Compound	Symmetry	Theory	Result
delta-Sb2Te	-	r2SCAN+rVV10	mean phonon frequency ⟨ω⟩ for Sb atoms 97 cm⁻¹; mean phonon frequency ⟨ω⟩ for Te atoms 89 cm⁻¹
Mg1 O4 Zn3	Pmn21	r2SCAN	mean phonon frequency ⟨ω⟩ for Mg atoms 356 cm⁻¹; mean phonon frequency ⟨ω⟩ for Zn atoms 186 cm⁻¹; mean phonon frequency ⟨ω⟩ for O atoms 451 cm⁻¹
LiZnPO4·H2O	Pna21	r2SCAN	mean phonon frequency ⟨ω⟩ for Li atoms 434 cm⁻¹; mean phonon frequency ⟨ω⟩ for Zn atoms 187 cm⁻¹; mean phonon frequency ⟨ω⟩ for H atoms 1675 cm⁻¹; mean phonon frequency ⟨ω⟩ for P atoms 643 cm⁻¹; mean phonon frequency ⟨ω⟩ for O atoms 482 cm⁻¹
O7 P2 Pd2	C2/c	r2SCAN	mean phonon frequency ⟨ω⟩ for Pd atoms 188 cm⁻¹; mean phonon frequency ⟨ω⟩ for P atoms 623 cm⁻¹; mean phonon frequency ⟨ω⟩ for O atoms 535 cm⁻¹
MnPtS4	C2/m	r2SCAN+rVV10	average phonon frequency 245 cm⁻¹; Debye temperature from the mean phonon frequency 471 K; width of the widest forbidden frequency range between phonon bands 38 cm⁻¹; ZPE 45.6 meV atom⁻¹; cv at 298 K 0.348 J/(g K)
Li6 O11 Sr3 Ta2	Pmma	r2SCAN	mean phonon frequency ⟨ω⟩ for Li atoms 401 cm⁻¹; mean phonon frequency ⟨ω⟩ for Sr atoms 151 cm⁻¹; mean phonon frequency ⟨ω⟩ for Ta atoms 180 cm⁻¹; mean phonon frequency ⟨ω⟩ for O atoms 413 cm⁻¹
MgCu2-type PrNi2	-	r2SCAN	mean phonon frequency ⟨ω⟩ for Pr atoms 104 cm⁻¹; mean phonon frequency ⟨ω⟩ for Ni atoms 154 cm⁻¹
calcite-type MgCO3	-	r2SCAN	mean phonon frequency ⟨ω⟩ for Mg atoms 309 cm⁻¹; mean phonon frequency ⟨ω⟩ for C atoms 1038 cm⁻¹; mean phonon frequency ⟨ω⟩ for O atoms 551 cm⁻¹